Calculated properties

PET-MAD-S 1.6 (machine-learned potential) gives WMoN [R3m] a V/N of 12 A^3/atom.
DFT (PBEsol) gives Cr_V in VZn3 [Pm-3m] (1-in-8 replacement) a unit cell dimension a of 3.760 Å, an average bond length at the dopant site (12 nearest neighbors) of 2.647 Å and a ΔV/V (per-atom volumes) of -0.462 %.
DFT (PBEsol) predicts that Ta_Hf (site 2 of 3) in Hf5Zr [P-6m2] (1-in-20 replacement) has a ΔE_sub of 0.6 eV.
DFT (PBEsol) predicts that neutral Va_Te (next to 3 Sb) in ScGe2SbTe5 [P3m1] (36 atoms per supercell, pure elements as reference) (remark: doubtful: it includes the strain energy of another functional's geometry) has an E_f of 1.6 eV.
PET-OMAD-S (machine-learned potential) gives a (0001) slab of Mg3Au [P6_3/mmc] (film thickness 4.3 Å) a surface energy per unit area of 0.9 J/m^2.
PET-OMat-S+D3(BJ) (machine-learned potential) gives P_S (3-fold site) in Sb2S3 [C2/m] (1-in-18 replacement) a ΔE_sub of 1.2 eV.
DFT (PBE) predicts that the (110) surface of L10 NiPt [P4/mmm] (11.5 Å film) has a surface energy per unit area of 2.0 J/m^2.
DFT (PBE) predicts that a 2D form of 3R-WS2 [R3m] (number of layers: 3) (remark: doubtful) has an electron effective mass of 0.30 m0.
DFT (PBEsol) gives a (11-20) slab of TiCrSe2 [P-3m1] (film thickness 5.4 Å) a mean distance to the closest neighbouring atom of 2.479 Å, a slab thickness between the outermost nuclei of 3.842 Å and a closest atom–atom distance of 2.428 Å.
PBEsol+D3(BJ) predicts that ordered In0.4Ga0.4Al0.2As [Cm] (remark: doubtful: the gap is so narrow that the bands may be inverted) has an electron effective mass of 0.02 m0.
Measurements on MnS (α, Fm-3m) find an ordered moment of 5 μB (for Mn, 4.2 K). r2SCAN meta-GGA gives MnS [R-3m] a maximum atom-resolved spin moment of 4.343 Bohr magnetons.
MACE-MPA-0 (machine-learned potential) gives a (10-10) slab of Nb2CO [R-3m] (film thickness 5.5 Å) a surface energy per unit area of 2.0 J/m^2.